DFT results

We ran HSE06 on Ti on Hf's site next to Y on Hf's site in HfO2 (Pca21) (charge 0, spin 1/2, about C1 symmetry, nucleus: Y with 7 O at 2.14 to 2.55 Å, part of the defect, 4.67 Å from the atom with the most spin) (remark: hardly checked against measurements for such a metal; a lower, rearranged state exists; the electron may be partly the host's own; the isotropic part lacks core polarization) and found that its smallest-magnitude principal value of the ⁸⁹Y hyperfine tensor is -0.50 MHz, its intermediate-magnitude principal value of the ⁸⁹Y hyperfine tensor is -0.52 MHz and its largest-magnitude principal value of the ⁸⁹Y hyperfine tensor is -3.64 MHz. When a Sb-for-Y substitution (Sb_Y) in cubic yttrium(III) oxide (Ia-3) (charge -3, spin 1/2, on the Y site with 6 O at a mean 2.28 Å, about C2 symmetry, nucleus: Y with 6 O at 2.18 to 2.37 Å, 3.29 Å from the atom with the most spin, mean of 2 alike) is calculated with HSE06 (remark: this charge is never the stable one; the isotropic part lacks core polarization), the smallest-magnitude principal value of the ⁸⁹Y hyperfine tensor is -4.90 MHz, the intermediate-magnitude principal value of the ⁸⁹Y hyperfine tensor is -5.20 MHz and the largest-magnitude principal value of the ⁸⁹Y hyperfine tensor is -7.21 MHz.